TiSc4Te3 in Pm-3m was studied in GAM (remark: doubtful), where its volume equals 26 Å³/atom.

Be2Zn3SSe4 in I-4m2 was studied in PET-MAD-S 1.6 (machine-learned potential) (remark: without LO-TO splitting), where its highest zone-center phonon frequency equals 546 cm-1.

Ti2RuNi2Si5 in P4/mmm was studied in PET-OMat-S (machine-learned potential), where its formation energy equals -0.4 eV/atom.

Within hybrid DFT (HSE06), RbCsBr2F4 in R-3m is found to have a density of 3.985 g/cm³, a mean distance to the nearest neighbour of 2.201 Å, a lattice constant a of 5.778 Å, a lattice constant c of 19.64 Å and a mean distance from the F site to its first shell of neighbours of 1.950 Å.